DFT results

At the HSE06 ΔSCF on r2SCAN geometries level, amorphous InGaZnO4 of low density (4.75 g/cm³) (defect-free, quenched sample 1) (remark: such values missed their lab check; a learned potential made the glass) shows a change in the average core-level separation E_b(O 1s) − E_b(In 3d) compared with the In2O3 crystal of 0.02 eV, a shift of the average ΔBE (O 1s − Ga 2p) from its value in crystalline β-Ga2O3 of -0.27 eV and a change in the average core-level separation E_b(O 1s) − E_b(Zn 2p) compared with the ZnO crystal of -0.37 eV.